First-principles data

## wurtzite ZnO, sulfur–nitrogen defect pair (S_{O}–N_{O}), defect charge +2, electron spin 1/2, point symmetry ~C1
DD-PBE0 on HSE06 geometries results
N↑ − N↓ summed over all N atoms: 0.42 electrons
N↑ − N↓ summed over all O atoms: 0.12 electrons
N↑ − N↓ summed over all S atoms: 0.34 electrons
N↑ − N↓ summed over all Zn atoms: 0.12 electrons

## ZrSiO4 (I41/amd), N on O's site next to P on Si's site, charge -1, spin 1/2, about C1 symmetry
PBEsol on HSE06 geometries results
remark: this charge is never the stable one
N↑ − N↓ summed over all N atoms: 0.00 electrons
N↑ − N↓ summed over all O atoms: 0.19 electrons
N↑ − N↓ summed over all P atoms: 0.01 electrons
N↑ − N↓ summed over all Si atoms: 0.02 electrons
N↑ − N↓ summed over all Zr atoms: 0.77 electrons

## β-Si3N4 (P63/m), vanadium (V, which isn't a vacancy) on Si's site, charge -2, spin 3/2, about Cs symmetry
r2SCAN on HSE06 geometries results
N↑ − N↓ summed over all N atoms: 0.34 electrons
N↑ − N↓ summed over all Si atoms: 0.23 electrons
N↑ − N↓ summed over all V atoms: 2.43 electrons

## monoclinic ZrO2 (P21/c), yttrium–nitrogen defect pair (Y_{Zr}–N_{O}), defect charge -1, S = 1/2, O position (4 × Zr, d_avg = 2.21 Å), ~C1 point symmetry
r2SCAN on HSE06 geometries results
remark: this charge is never the stable one
N↑ − N↓ summed over all N atoms: 0.80 electrons
N↑ − N↓ summed over all O atoms: 0.19 electrons
N↑ − N↓ summed over all Y atoms: 0.03 electrons
N↑ − N↓ summed over all Zr atoms: -0.02 electrons

## bixbyite Y2O3, vacancy–nitrogen defect pair (V_{Y}–N_{O}), charge state 0, S = 1, Y site with 6 O neighbors at 2.28 Å on average, approximate C1 symmetry
HSE06 results
N↑ − N↓ summed over all N atoms: 1.34 electrons
N↑ − N↓ summed over all O atoms: 0.60 electrons
N↑ − N↓ summed over all Y atoms: 0.06 electrons

## Si2N2O (Cmc21), Ni on Si's site, charge -2, spin 1, about C1 symmetry
r2SCAN on HSE06 geometries results
N↑ − N↓ summed over all N atoms: 0.23 electrons
N↑ − N↓ summed over all Ni atoms: 1.66 electrons
N↑ − N↓ summed over all O atoms: 0.07 electrons
N↑ − N↓ summed over all Si atoms: 0.04 electrons